crystal  space group  case  method  remark  result
In4Pd3Pt  No. 146  Pd-site Co, 1 out of 12  r2SCAN+rVV10  doubtful  density of electronic states g(E) within roughly 0.4 eV on either side of the Fermi level 0.250 states/eV per atom
MgSc2In  Fm-3m  -  PBEsol  -  density of electronic states g(E) within roughly 0.4 eV on either side of the Fermi level 0.786 states/eV per atom
Fe3Al4  C2/m  Sn substituting for Al (10-fold site), 8.33% Sn  vdW-DF-C09  -  density of electronic states g(E) within roughly 0.4 eV on either side of the Fermi level 0.657 states/eV per atom; degree of spin polarisation around E_F -37.24 %; net spin magnetic moment per cell 14.17 μB; maximum local spin moment 1.907 μB
Pb3ZnZr5  No. 193  -  PBEsol  -  density of electronic states g(E) within roughly 0.4 eV on either side of the Fermi level 0.686 states/eV per atom
BPtRh2Y  No. 10  Y-site Hf, 1 out of 6  HSE06  -  density of electronic states g(E) within roughly 0.4 eV on either side of the Fermi level 0.260 states/eV per atom
CoPdRh2Sc4  No. 12  -  LDA  -  density of electronic states g(E) within roughly 0.4 eV on either side of the Fermi level 0.593 states/eV per atom
C2N3Ti4V  No. 160  -  optB88-vdW  -  density of electronic states g(E) within roughly 0.4 eV on either side of the Fermi level 0.410 states/eV per atom
TiNi2  P63/mmc  -  PBEsol  -  density of electronic states g(E) within roughly 0.4 eV on either side of the Fermi level 1.355 states/eV per atom; polycrystalline shear modulus in the Voigt-Reuss-Hill approximation 72.38 GPa; VRH Young's modulus 194.1 GPa; C11 337.4 GPa; C12 144.9 GPa; C13 128.0 GPa